Simulation summary

According to r²SCAN, diffusion of interstitial As in zircon-type hafnium silicate (path: the lowest for long-range travel, charge +3) (remark: not checked against measurements) has a migration barrier of 1.48 eV.

At the RPBE on r2SCAN geometries level, vacancy-assisted Sn migration in rhodium silicide [Pnma] (substitutional on the Si site, paired with a Si vacancy, b < a < c setting) (remark: not checked against measurements; activation energies built on it missed their lab check) shows a migration barrier (along [010]) of 1.31 eV, a upper bound on the migration barrier (in all three dimensions) of 2.46 eV and a top of the highest hop in which the guest moves (above the lowest guest-vacancy pair) of 1.30 eV.

At the GGA-PBEsol level, diffusion of the interstitial B in bulk RuAl (remark: the same calculation in r2SCAN missed its lab check) shows a migration barrier of 1.37 eV.

According to GGA-PBEsol, migration of the Ta_Nb–Vac_Nb pair in body-centered cubic niobium (path: the lowest for long-range travel) (remark: an unconfirmed saddle) has a migration barrier of 0.55 eV.

According to RPBE on r2SCAN geometries, Os migration by the interstitial mechanism in RuSi [Pm-3m] (remark: not checked against measurements) has a migration barrier (in all three dimensions) of 0.78 eV, a solution energy at the highest saddle (against bulk Os) of 8.03 eV, an energy of the true interstitial above the lowest form, where it takes a host atom's site of 0.21 eV and a migration barrier as a true interstitial, never resting on a host atom's site of 0.57 eV.

At the optB86b-vdW on r2SCAN geometries level, Zr migration by the vacancy mechanism in NiAl [Pm-3m] (starting from Zr on Ni's site and a vacancy of Ni, whose lowest pair has Zr moved to Al's site) (remark: not checked against measurements; an upper bound; activation energies built on it missed their lab check) shows a migration barrier (in all three dimensions) of 2.43 eV and a top of the highest hop in which the guest moves (above the lowest guest-vacancy pair) of 0.91 eV.

At the optB86b-vdW on r2SCAN geometries level, Ta migration by the vacancy mechanism in TiSi [Pnma] (on Ti's site, paired with a vacancy of Ti, axes b < c < a) (remark: not checked against measurements; activation energies built on it missed their lab check) shows a migration barrier (along [010]) of 3.88 eV, a upper bound on the migration barrier (in all three dimensions) of 4.35 eV and a top of the highest hop in which the guest moves (above the lowest guest-vacancy pair) of 3.88 eV.

At the PBEsol on r2SCAN geometries level, Ni migration by the vacancy mechanism in IrAl [Pm-3m] (on Al's site, paired with a vacancy of Al) (remark: not checked against measurements; activation energies built on it missed their lab check) shows a migration barrier (in all three dimensions) of 2.85 eV and a top of the highest hop in which the guest moves (above the lowest guest-vacancy pair) of 2.85 eV.

According to RPBE, Al–vacancy pair on the Ir sublattice in IrAl3 [P63/mmc] (remark: the same calculation in r2SCAN missed its lab check on diffusion in compounds; its lowest form is Al vacancy plus 2 × Al on Ir's site; a lower path may exist; may depend on the cell's size; may not be converged with the cell's size; the crystal distorts easily, so it may depend on the cell) has a migration barrier (in the basal plane) of 3.46 eV, a migration barrier counted from the lowest metastable state on its path (in the basal plane) of 2.67 eV, a saddle-point energy relative to the unreconstructed defect (in the basal plane) of 2.99 eV, a migration barrier (along c) of 3.46 eV, a migration barrier counted from the lowest metastable state on its path (along c) of 2.67 eV and a saddle-point energy relative to the unreconstructed defect (along c) of 2.99 eV.

At the RPBE on r2SCAN geometries level, Ta migration by the interstitial mechanism in WN [Pm-3m] (remark: not checked against measurements) shows a migration barrier (along [001]) of 7.33 eV, a upper bound on the migration barrier (in all three dimensions) of 7.34 eV and a solution energy at the highest saddle (against bulk Ta) of 6.95 eV.

According to GGA-PBEsol, diffusion of the interstitial H along the coincidence interface of NiAl(110) with N-terminated wurtzite AlN(000-1) (8:11 coincidence cell, rotation angle 12.4°, AlN strained by 3.7% and -2.7%) (remark: the same calculation in r2SCAN missed its lab check; an idealized interface) has a migration barrier (along [001]) of 0.94 eV, a migration barrier (along [1-10]) of 0.74 eV, a migration barrier in the easiest direction minus the bulk's of 0.18 eV and a migration barrier in the easiest direction minus the bulk's, plus the segregation energy of -0.63 eV.

According to RPBE on r2SCAN geometries, Sc migration by the vacancy mechanism in TaN [P-62m] (on Ta's site, paired with a vacancy of Ta) (remark: not checked against measurements; activation energies built on it missed their lab check) has a migration barrier (within the (001) plane) of 3.67 eV, a upper bound on the migration barrier (in all three dimensions) of 3.84 eV and a top of the highest hop in which the guest moves (above the lowest guest-vacancy pair) of 2.33 eV.

At the HSE level, diffusion of interstitial Al in cubic scandium oxide [Ia-3] (path: the lowest for long-range travel, charge +3) (remark: not checked against measurements) shows a migration barrier of 1.79 eV.

According to optB86b-vdW on r2SCAN geometries, vacancy-assisted Mn migration in tantalum diboride [P6/mmm] (substituting for Ta, as a complex with a vacant Ta site) (remark: not checked against measurements; an upper bound; activation energies built on it missed their lab check) has a migration barrier (within the (001) plane) of 4.93 eV, a upper bound on the migration barrier (in all three dimensions) of 6.94 eV and a top of the highest hop in which the guest moves (above the lowest guest-vacancy pair) of 1.89 eV.

At the PBEsol on r2SCAN geometries level, diffusion of interstitial Ni in zirconium carbide [Fm-3m] (remark: not checked against measurements) shows a migration barrier (in all three dimensions) of 1.04 eV and a solution energy at the highest saddle (against bulk Ni) of 5.37 eV.

At the PBEsol on r2SCAN geometries level, Rh migration by the vacancy mechanism in Ta2AlC [P63/mmc] (on Al's site, paired with a vacancy of Al) (remark: not checked against measurements; activation energies built on it missed their lab check) shows a migration barrier (within the (001) plane) of 0.78 eV and a top of the highest hop in which the guest moves (above the lowest guest-vacancy pair) of 0.78 eV.

At the PBEsol on r2SCAN geometries level, diffusion of interstitial Ru in trimolybdenum silicide [Pm-3n] (remark: not checked against measurements) shows a migration barrier (in all three dimensions) of 1.57 eV and a solution energy at the highest saddle (against bulk Ru) of 7.58 eV.

At the GGA-PBEsol level, Br migration by the interstitial mechanism in anatase TiO2 [I41/amd] (path: the lowest for long-range travel within one plane, charge -1) (remark: not checked against measurements) shows a migration barrier of 0.75 eV, a migration volume (positive if pressure raises the barrier) of -5.4 Å³, a slope of the migration barrier with tensile biaxial strain in the (001) plane of -83 meV/%, a slope of the migration barrier with tensile strain under uniaxial stress along [100] (minimum over orientations) of -92 meV/% and a slope of the migration barrier with tensile strain under uniaxial stress along [100] (maximum over orientations) of 23 meV/%.

According to r²SCAN, diffusion of the O self-interstitial along the Σ13 (510)[001] symmetric tilt grain boundary in rock-salt MgO (q = 0 e) (remark: this method missed its lab check; not relaxed in its magnetic state; a lower path may exist) has a migration barrier (along [001]) of 1.50 eV, a migration barrier in the easiest direction minus the bulk's of 0.32 eV and a migration barrier in the easiest direction minus the bulk's, plus the segregation energy of -1.91 eV.

According to GGA-PBEsol, diffusion of the pair of substitutional Sb and a vacancy on Si sites in bulk C54 TiSi2 (remark: the same calculation in r2SCAN missed its lab check) has a migration barrier of 1.01 eV.

At the r²SCAN level, Mo migration by the vacancy mechanism in TiAl3 [I4/mmm] (starting from Mo on Al's site and a vacancy of Al, whose lowest pair has Mo moved to Ti's site) (remark: not checked against measurements; a lower, disordered structure isn't counted; an upper bound; activation energies built on it missed their lab check) shows a migration barrier (within the (001) plane) of 1.91 eV, a upper bound on the migration barrier (in all three dimensions) of 2.27 eV and a top of the highest hop in which the guest moves (above the lowest guest-vacancy pair) of 1.47 eV.

At the RPBE on r2SCAN geometries level, vacancy-assisted Sb migration in tungsten carbide [P-6m2] (substituting for C, as a complex with a vacant C site) (remark: not checked against measurements; activation energies built on it missed their lab check) shows a migration barrier (within the (001) plane) of 3.89 eV, a upper bound on the migration barrier (in all three dimensions) of 5.39 eV and a top of the highest hop in which the guest moves (above the lowest guest-vacancy pair) of 3.89 eV.

At the RPBE level, diffusion of the interstitial F along the coincidence interface of Al3Sc(111) with Ti-terminated TiN(111) (1:4 coincidence cell, rotation angle 0°, TiN strained by -3.4% and -3.4%) (remark: the same calculation in r2SCAN missed its lab check; an idealized interface) shows a migration barrier (along [10-1]) of 0.58 eV, a migration barrier (along [-12-1]) of 0.58 eV, a migration barrier in the easiest direction minus the bulk's of 0.09 eV and a migration barrier in the easiest direction minus the bulk's, plus the segregation energy of -0.34 eV.

At the r²SCAN level, migration of the N_O–Vac_O pair in θ-alumina [C2/m] (path: the lowest for long-range travel along one line, charge -1) (remark: not checked against measurements) shows a migration barrier of 4.49 eV.